Computed values

hexagonal BaPdO₃ [P6₃/mmc, no. 194] was studied in PBEsol (remark: without LO-TO splitting), where its ω_max(Γ) equals 594 1/cm. Within r2SCAN, monoclinic PtMoO₄ [P2/c, no. 13] is found to have a lattice constant a of 4.606 angstrom, a b-axis length of 5.757 angstrom, a lattice parameter c of 5.073 angstrom, a crystal density of 8.767 g/cm3 and a ⟨dNN⟩ of 1.937 angstrom. Within SevenNet-0 (machine-learned potential), YZn2Ga2 [P4/nmm] is found to have a V/N of 18.6 Å³/atom. Within WC, tetragonal Pb₂TaO₄ [I4/mmm, no. 139] is found to have a DOS within ~0.2 eV of EF of 0.387 states/eV per atom. Within BEEF-vdW, Sr3Rh7Cu2 [R-3m] (at 10 GPa) is found to have a DOS within ~0.4 eV of EF of 1.062 states/eV per atom. Within r2SCAN, rhombohedral BiRhF₆ [R-3, no. 148] (remark: doubtful: it relaxed to a cell whose proportions differ from the given one's by over 8%) is found to have a V/N of 14.6 Å³/atom. Ta3Ni5 [Cmmm] was studied in PET-OMat-S (machine-learned potential), where its lowest optical-branch frequency at the BZ center (negative for an imaginary mode) equals 96.73 1/cm. Within LDA, Sr3PtIn3Sn2 [P-62m] (+0.5% uniaxial strain along [0001]) is found to have a DOS within ~0.2 eV of EF of 0.400 states/eV per atom.